Computed values

PBEsol predicts that In5PAs4 in Imm2 has a compression modulus of 58 GPa.
HSE06 predicts that Mn2FeZn in P4/mmm (remark: doubtful: it relaxed to a cell whose proportions differ from the given one's by over 8%) has a net magnetization of 2.7 μB/atom.
PBEsol predicts that Mg5ZnTeS2Se3 in P1 has a static relative permittivity of 8.
r2SCAN gives Sc2AuIn in P4/mmm (at 0.5 GPa) (remark: doubtful) an avg. Fermi velocity vF of 3.828 10⁵ m/s.